AuCu (R-3m), (11-20) surface, 12.7 Å film
functional: PBEsol+D3(BJ)
density of electronic states g(E) within roughly 0.2 eV on either side of the Fermi level: 0.333 states/eV per atom